DFT results

Within r²SCAN+rVV10, Mn₂GeI₆ in P-31m (remark: not the ground state) is found to have a magnetization M of 1.11 μB per atom.

A neutral vacancy on the palladium sublattice in CaPdAu in C2/m (36-atom cell, from the pure elements) was studied in PBEsol, where its formation energy equals 1.78 eV.

Within rVV10, a sheet of Li2HOCl in P4mm (3 layers) (remark: doubtful) is found to have a work function φ of 8.57 eV.

A (10-10)-oriented surface of MgCuP in P-62m (16.3 Å film) was studied in HSE06 (remark: doubtful), where its calculated E_gap equals 0.39 eV.